{"formula": "monoclinic Ca2Zr3O8", "sg": "C2/m, monoclinic", "case": "(100) surface", "xc": "band alignment (HSE06, as a correction to r2SCAN)", "CBO with respect to cubic SiC (HSE06) [eV]": 4.39, "HSE06 hole injection barrier from cubic SiC [eV]": -1.22, "minimum band offset relative to cubic SiC at the most stable surface (HSE06) [eV]": -1.22}
{"formula": "triclinic Ca5Ge3O11", "sg": "P-1, triclinic", "case": "(01-1) surface", "xc": "band alignment (HSE06, as a correction to r2SCAN)", "CBO with respect to cubic SiC (HSE06) [eV]": 2.93, "HSE06 hole injection barrier from cubic SiC [eV]": 0.03, "minimum band offset relative to cubic SiC at the most stable surface (HSE06) [eV]": 0.03}
{"formula": "TeSO4", "sg": "Cc", "case": "(010) surface", "xc": "band alignment (HSE06, as a correction to r2SCAN)", "CBO with respect to cubic SiC (HSE06) [eV]": 0.75, "HSE06 hole injection barrier from cubic SiC [eV]": 1.32, "minimum band offset relative to cubic SiC at the most stable surface (HSE06) [eV]": 0.75}
{"formula": "monoclinic PuNbO4", "sg": "C2/c, monoclinic", "case": "(010) surface", "xc": "band alignment (HSE06, as a correction to r2SCAN)", "CBO with respect to cubic SiC (HSE06) [eV]": 1.04, "HSE06 hole injection barrier from cubic SiC [eV]": -0.63, "minimum band offset relative to cubic SiC at the most stable surface (HSE06) [eV]": -0.63}
{"formula": "monoclinic TaNbO2N2", "sg": "C2/m, monoclinic", "case": "(110) surface", "xc": "band alignment (HSE06, as a correction to r2SCAN)", "CBO with respect to cubic SiC (HSE06) [eV]": -0.10, "HSE06 hole injection barrier from cubic SiC [eV]": 0.94, "minimum band offset relative to cubic SiC at the most stable surface (HSE06) [eV]": -0.10}
{"formula": "TeO3", "sg": "R-3c", "case": "(21-31) surface", "xc": "band alignment (HSE06, as a correction to r2SCAN)", "CBO with respect to cubic SiC (HSE06) [eV]": -1.17, "HSE06 hole injection barrier from cubic SiC [eV]": 1.96, "minimum band offset relative to cubic SiC at the most stable surface (HSE06) [eV]": -1.17}
{"formula": "orthorhombic BaV2O6", "sg": "C222, orthorhombic", "case": "(010) surface", "xc": "band alignment (HSE06, as a correction to r2SCAN)", "remark": "a learned potential puts a cut that couldn't be used 0.23 J/m² lower", "CBO with respect to cubic SiC (HSE06) [eV]": -0.47, "HSE06 hole injection barrier from cubic SiC [eV]": 2.75, "minimum band offset relative to cubic SiC at the most stable surface (HSE06) [eV]": -0.47}
{"formula": "cubic LaAlO3", "sg": "Pm-3m, cubic", "case": "(110) surface", "xc": "band alignment (HSE06, as a correction to r2SCAN)", "remark": "about 1.5 eV more on a face of like energy; the crystal distorts in a learned potential", "CBO with respect to cubic SiC (HSE06) [eV]": 1.80}
{"formula": "InGa2AlO6", "sg": "P21/m", "case": "(100) surface, against: SiC", "xc": "band alignment (HSE06, as a correction to r2SCAN)", "CBO with respect to cubic SiC (HSE06) [eV]": 0.71, "HSE06 hole injection barrier from cubic SiC [eV]": 1.05, "minimum band offset relative to cubic SiC at the most stable surface (HSE06) [eV]": 0.71}
{"formula": "monoclinic ordered Hf0.5Zr0.5O2", "sg": "P21/c, monoclinic", "case": "(11-1) surface", "xc": "band alignment (HSE06, as a correction to r2SCAN)", "CBO with respect to cubic SiC (HSE06) [eV]": 1.34, "HSE06 hole injection barrier from cubic SiC [eV]": 1.85, "minimum band offset relative to cubic SiC at the most stable surface (HSE06) [eV]": 1.34}
{"formula": "rhombohedral La4Ti3O12", "sg": "R-3, rhombohedral", "case": "(0001) surface, atoms: as cut, against: SiC", "xc": "band alignment (HSE06, as a correction to r2SCAN)", "CBO with respect to cubic SiC (HSE06) [eV]": 4.38, "HSE06 hole injection barrier from cubic SiC [eV]": -1.96, "lower of the electron and hole barrier heights from cubic SiC calculated with HSE06 [eV]": -1.96}
{"formula": "orthorhombic TlV2SbO8", "sg": "Pnma, orthorhombic", "case": "(101) surface", "xc": "band alignment (HSE06, as a correction to r2SCAN)", "CBO with respect to cubic SiC (HSE06) [eV]": 0.73, "HSE06 hole injection barrier from cubic SiC [eV]": 1.40, "minimum band offset relative to cubic SiC at the most stable surface (HSE06) [eV]": 0.73}